First-principles data

## Sc3BN (space group P3m1)
r2SCAN results
total magnetic moment per atom: 0.00 Bohr magnetons per atom

## ScTi2Ru3 (space group P4/mmm)
PBEsol results
total magnetic moment per atom: 0.00 Bohr magnetons per atom

## Fe3Co9Si4 (space group Pm-3m)
r2SCAN results
total magnetic moment per atom: 1.31 Bohr magnetons per atom

## K2(NO3)(N3) (space group Pca21)
r²SCAN+rVV10 results
total magnetic moment per atom: 0.00 Bohr magnetons per atom

## Ga3N2O2F11 (space group P-1)
r²SCAN+rVV10 results
total magnetic moment per atom: 0.00 Bohr magnetons per atom

## BiCuTeSe (space group R3m)
PBEsol results
total magnetic moment per atom: 0.00 Bohr magnetons per atom

## LiSrFeAs2 (space group Cccm)
r2SCAN results
total magnetic moment per atom: 0.00 Bohr magnetons per atom

## Al3Zr10N16 (space group R-3m)
r2SCAN results
total magnetic moment per atom: 0.00 Bohr magnetons per atom

## MoNi (space group Pmma)
PBEsol results
total magnetic moment per atom: 0.00 Bohr magnetons per atom

## MgNi (space group Pm-3m)
r2SCAN results
total magnetic moment per atom: 0.10 Bohr magnetons per atom

## Ta2AuC (space group P63/mmc)
PBEsol results
total magnetic moment per atom: 0.00 Bohr magnetons per atom

## Sr2CdBi2 (space group Cmc21)
r²SCAN+rVV10 results
total magnetic moment per atom: 0.00 Bohr magnetons per atom

## BiRhSe (space group P213)
r²SCAN+rVV10 results
total magnetic moment per atom: 0.00 Bohr magnetons per atom

## K6Ca4Mn10Sn3Sb7 (space group P4mm)
r2SCAN results
total magnetic moment per atom: 0.00 Bohr magnetons per atom

## Ta9VO25 (space group I-4)
HSE06 results
total magnetic moment per atom: 0.00 Bohr magnetons per atom

## NbRu3RhGa3 (space group R-3m)
PBEsol results
total magnetic moment per atom: 0.00 Bohr magnetons per atom

## LiMoOCl2F3 (space group C2/m)
rev-vdW-DF2 results
total magnetic moment per atom: 0.00 Bohr magnetons per atom

## AsTe2 (space group P-3m1)
r²SCAN+D4 results
total magnetic moment per atom: 0.00 Bohr magnetons per atom

## Ca4ZnSi7 (space group C2)
r2SCAN results
total magnetic moment per atom: 0.00 Bohr magnetons per atom

## BaSrErTaO6 (space group Cm)
r²SCAN+rVV10 results
remark: 4f moments left out
total magnetic moment per atom: 0.00 Bohr magnetons per atom

## iron(III) titanate (space group C2/c)
HSE06 results
total magnetic moment per atom: 0.00 Bohr magnetons per atom

## TlSb3S5 (space group P21/c)
r²SCAN+rVV10 results
total magnetic moment per atom: 0.00 Bohr magnetons per atom

## Cr2GaB (space group P63/mmc)
r2SCAN results
total magnetic moment per atom: 0.00 Bohr magnetons per atom

## Na2PrAsSe2S2 (space group P21)
r²SCAN+rVV10 results
remark: 4f moments left out
total magnetic moment per atom: 0.00 Bohr magnetons per atom